Calculated properties

Formula & Symmetry & Functional & Energy separation of the spin-split valence bands [meV] & Coefficient α of the SOC-induced valence-band spin splitting [eV Å] & Spin-splitting energy ΔE (CB) [meV] & Spin-splitting coefficient α for conduction electrons [eV Å] \\
\hline
triclinic C₁₉H₁₅NO₄ & P-1 & r²SCAN with spin–orbit coupling & 0.00 & 0.00 & 0.00 & 0.00 \\
Bi3In5S12 & C2/m & r²SCAN with spin–orbit coupling & 0.00 & 0.00 & 0.00 & 0.00 \\
triclinic C₁₄H₁₀N₄O₄ & P-1 & r²SCAN with spin–orbit coupling & 0.00 & 0.00 & 0.00 & 0.00 \\
monoclinic K₂Pb₂SSe₂ & C2/m & r²SCAN with spin–orbit coupling & 0.00 & 0.00 & 0.00 & 0.00 \\
tetragonal LuO₄V & P4/nbm & r²SCAN with spin–orbit coupling & 0.00 & 0.00 & 0.00 & 0.00 \\
α-NbO₂ & - & r²SCAN with spin–orbit coupling & 0.00 & 0.00 & 0.00 & 0.00 \\
monoclinic AtCsO₈S₂ & C2/m & r²SCAN with spin–orbit coupling & 0.00 & 0.00 & 0.00 & 0.00 \\
La2MoTe3O12 & Pnma & r²SCAN with spin–orbit coupling & 0.00 & 0.00 & 0.00 & 0.00 \\